formula  space group  case  theory  remark  result
Hf$_{4}$CN$_{2}$  I-4m2  -  DFT (LDA)  -  DOS within ~0.4 eV of E$_{F}$ 0.495 states/eV per atom
Pt$_{2}$AuAg  P2/m  -  LAK  -  DOS within ~0.4 eV of E$_{F}$ 0.449 states/eV per atom
IrPt$_{2}$NiAl$_{4}$  Pmm2  Cd$_{\mathrm{Al}}$ (next to 6 Al, 2 Ir and 6 Pt), 12.5% Cd doping  DFT-PBE  -  DOS within ~0.4 eV of E$_{F}$ 0.358 states/eV per atom
RuNbO$_{4}$  Cmmm  neutral V$_{\mathrm{Ru}}$, 24-atom supercell  DFT-PBEsol  -  DOS within ~0.4 eV of E$_{F}$ 0.573 states/eV per atom
CoNi$_{3}$Si$_{8}$  Cmmm  neutral V$_{\mathrm{Si}}$ (next to 2 Co, 2 Ni and 6 Si), 24-atom supercell  DFT-PBE  -  DOS within ~0.4 eV of E$_{F}$ 0.285 states/eV per atom
NbW$_{3}$  Fm-3m  -  DFT-r2SCAN  -  DOS within ~0.4 eV of E$_{F}$ 0.379 states/eV per atom; ΔH$_{mix}$ from the Im-3m end members Nb and W -45.89 meV/atom
CuGaGe$_{2}$O$_{6}$  R3  -  PBE+D3  -  DOS within ~0.4 eV of E$_{F}$ 0.106 states/eV per atom
WAl5  P6322  neutral W vacancy, 48-atom cell  DFT-r2SCAN  -  DOS within ~0.4 eV of E$_{F}$ 0.216 states/eV per atom
PdSeS  Pca2$_{1}$  neutral V$_{\mathrm{Pd}}$, 24-atom supercell  SCAN  -  DOS within ~0.4 eV of E$_{F}$ 0.248 states/eV per atom
breithauptite (NiSb)  P63/mmc  -  DFT-PBEsol  -  DOS within ~0.4 eV of E$_{F}$ 0.521 states/eV per atom
NiSb$_{2}$  Pnnm  Bi$_{\mathrm{Sb}}$, 1 out of 16  MS2  -  DOS within ~0.4 eV of E$_{F}$ 0.439 states/eV per atom
GeSiCSn  P-4m2  neutral Sn-on-Si antisite, 32-atom cell  revPBE  doubtful  DOS within ~0.4 eV of E$_{F}$ 0.195 states/eV per atom
ordered CuS$_{0.5}$Te$_{0.5}$  P4mm  Sb$_{\mathrm{S}}$, 6.25% Sb doping  PBE+D3(BJ)  -  DOS within ~0.4 eV of E$_{F}$ 0.535 states/eV per atom
ordered VSe$_{0.5}$Te$_{1.5}$  P3m1  -  PBE+D3(BJ)  -  DOS within ~0.4 eV of E$_{F}$ 0.582 states/eV per atom; spin polarisation in the vicinity of the Fermi level -20.48 %; largest on-site spin moment 0.835 Bohr magnetons
HfTiCo3GeSi3  Pm  -  rSCAN  -  DOS within ~0.4 eV of E$_{F}$ 0.618 states/eV per atom
PbSiGe$_{2}$  Pmm2  -  DFT-r2SCAN  -  DOS within ~0.4 eV of E$_{F}$ 0.071 states/eV per atom
MnCoIn2  P4/mmm  -  revPBE  -  DOS within ~0.4 eV of E$_{F}$ 0.966 states/eV per atom; spin polarisation in the vicinity of the Fermi level -51.59 %; largest on-site spin moment 3.201 Bohr magnetons
ReTcO6  P4/mmm  -  DFT-PBEsol  -  DOS within ~0.4 eV of E$_{F}$ 0.248 states/eV per atom
ZrMo2  I41/amd  Ti substituting for Zr, under -0.8% of biaxial strain in the (001) plane, 1 in 8  rev-vdW-DF2  -  DOS within ~0.4 eV of E$_{F}$ 0.637 states/eV per atom
LaBi3  Pm-3m  -  DFT-PBEsol  doubtful  DOS within ~0.4 eV of E$_{F}$ 0.534 states/eV per atom
ordered TiSi$_{0.75}$Ge$_{0.25}$  P2/m  -  DFT (LDA)  -  DOS within ~0.4 eV of E$_{F}$ 0.583 states/eV per atom
TiN  -  Zr$_{\mathrm{Ti}}$, 12.5% Zr doping  LAK  -  DOS within ~0.4 eV of E$_{F}$ 0.392 states/eV per atom
NbW$_{3}$S$_{8}$  Pm  -  DFT (LDA)  -  DOS within ~0.4 eV of E$_{F}$ 0.400 states/eV per atom
ordered Sn$_{0.25}$Si$_{0.25}$Ge$_{0.5}$  R3m  neutral V$_{\mathrm{Si}}$, 28-atom supercell  DFT-PBE  -  DOS within ~0.4 eV of E$_{F}$ 0.214 states/eV per atom
Ag$_{3}$Pb$_{3}$AuBi  Pmm2  -  DFT-PBE  -  DOS within ~0.4 eV of E$_{F}$ 0.379 states/eV per atom
hcp Ag  P63/mmc  neutral Ag vacancy, 36-atom cell  DFT-PBEsol  doubtful: the k-mesh, or the interpolation on it, may be too coarse  DOS within ~0.4 eV of E$_{F}$ 0.300 states/eV per atom
CoNiSi4  R-3m  -  SCAN  -  DOS within ~0.4 eV of E$_{F}$ 0.188 states/eV per atom
orthorhombic PtSi  Pnma  Sn substituting for Si, 6.25% Sn  DFT-r2SCAN  -  DOS within ~0.4 eV of E$_{F}$ 0.231 states/eV per atom
α′-Ag$_{3}$In  -  -  DFT (LDA)  doubtful  DOS within ~0.4 eV of E$_{F}$ 0.324 states/eV per atom
delta-WN  P-6m2  -  DFT-PBE  -  DOS within ~0.4 eV of E$_{F}$ 0.528 states/eV per atom
RbNa  Pm-3m  -  PBEsol+D3(BJ)  -  DOS within ~0.4 eV of E$_{F}$ 0.605 states/eV per atom; direction-averaged Drude plasma frequency 3.456 eV; direction-averaged resistivity scaling figure of merit (ρ$_{0λ}$) 27.77 10⁻¹⁶ Ω m²
VWCo$_{2}$Si$_{2}$  Pmc2$_{1}$  Ni$_{\mathrm{Co}}$ (12-fold site), 25% Ni doping  r2SCAN+SOC  -  DOS within ~0.4 eV of E$_{F}$ 0.656 states/eV per atom